Computed values

cubic HfMn₄Sn (F4̄3m, cubic) by r2SCAN → electrons per atom (filled shells, Sn 5p) 3.2, band centre from the Fermi level (filled shells, Sn 5p) -3.90 eV
orthorhombic Ca₂Ga₂Sn₂O₉ (Pbcn, orthorhombic) by r2SCAN → electron mass (along a) 0.35 m_e, electron mass (along b) 0.35 m_e, electron mass (along c) 0.37 m_e
monoclinic Y₄Ge₅Si₂ (P2/m, monoclinic) by r2SCAN → bulk modulus 83 GPa
tetragonal ZrCoRhSi₂ (I4̄m2, tetragonal) by r2SCAN → plasma frequency 4.19 eV, rms Fermi velocity 5.13 ×10⁵ m/s, resistivity times mean free path 15.3 ×10⁻¹⁶ Ω m², lowest plasma frequency 3.46 eV, highest plasma frequency 5.37 eV, resistivity times mean free path along best axis 9.78 ×10⁻¹⁶ Ω m²
triclinic CsU₂O₆ (P1̄, triclinic) by r²SCAN+U → formation energy -3.2 eV/atom; vs measured: Cs2U4O12 (phase not stated): formation enthalpy -5571.8 kJ/mol (298.15 K)
SrAg3Au2 (P6/mmm) by r2SCAN → resistivity times mean free path along worst axis 15.9 ×10⁻¹⁶ Ω m²
Ru2Pt3 (R-3m) by r2SCAN → states at the Fermi level 1.01 per eV per atom
orthorhombic Cs₂NbNiS₄ (Fddd, orthorhombic) by r²SCAN+rVV10 → net magnetic moment 0.0 μB/atom